Simulation summary

wurtzite-derived Zn<sub>3</sub>MoN<sub>4</sub>, W dopant on a Mo site (WMo), 1/4 substitution by PBEsol+DMFT -> largest long-lived d-shell local moment in the paramagnetic state 0.066 Bohr magnetons, largest instantaneous d-shell magnetic moment 1.652 Bohr magnetons
YScAu2Ga2 (P-3m1) by r²SCAN -> computed band gap E<sub>g</sub> 0.00 eV
NbMoNi<sub>2</sub>Al<sub>4</sub> (P-4m2) by HSE12s -> D(E) averaged from about 0.4 eV below to about 0.4 eV above E<sub>F</sub> 0.640 states/eV per atom
CaMgYZn (P4mm), (110) surface, 12.6 Å thin film by r²SCAN -> surface formation energy 0.86 J/m^2